DFT results

ωB97M-V//ωB97X-D3(BJ) gives the gas-phase DI process e⁻ + Bi(NH$_{2}$)$_{3}$ → 2e⁻ + Bi(NH$_{2}$)$_{2}$⁺ + NH$_{2}$ (remark: not checked against measurements) a thermochemical threshold energy at 0 K of 9.08 eV. PBE0-D3(BJ)//ωB97X-D3(BJ) gives the gas-phase dissociative electron attachment e⁻ + Ti(MeCp)I3 → TiI3 + MeCp⁻ (remark: not checked against measurements) a thermochemical threshold energy at 0 K of 1.77 eV. ωB97M-V//ωB97X-D3(BJ) gives the gas-phase dissociative ionization e⁻ + ZnEt2(thf) → ZnEt2 + THF⁺ + 2 e⁻ (thf: tetrahydrofuran) (remark: not checked against measurements) a thermochemical threshold energy at 0 K of 9.57 eV. r²SCAN-D4//ωB97X-D3(BJ) predicts that the gas-phase dissociative electron attachment e⁻ + InMe(NiPr2) → In(NiPr2) + CH3⁻ (remark: not checked against measurements) has a thermochemical threshold energy at 0 K of 0.80 eV.